compound & symmetry & system & method & remark & result \\
\hline
Au & Im$\bar{3}$m & - & PW91 & - & density of states within about 0.2 eV of the Fermi level 0.294 states/eV per atom; mean Fermi velocity 13.69 10⁵ m/s \\
SnNi$_2$LaSi & I4mm & - & GGA-PBE & - & lattice constant a 4.278 Å; lattice constant c 10.24 Å; density 7.141 g/cm³; mean distance to the nearest neighbour 2.538 Å; shortest distance between two atoms 2.329 Å \\
WMoSe4 & Pmmn & - & GGA-PBE & doubtful: it includes the strain energy of another functional's geometry & energy of formation -0.6 eV/atom \\
AgP$_2$ & P2$_1$/c & (001) surface plane, 14.2 Å film & GGA-PBE & doubtful: it includes the strain energy of another functional's geometry & surface energy 0.9 J/m2 \\